Calculated properties

| crystal | space group | method | N(E) within ~0.4 eV of EF [states/eV per atom] |
|---|---|---|---|
| Nb3PtS6Se2 | P3m1 | r2SCAN+rVV10 | 0.431 |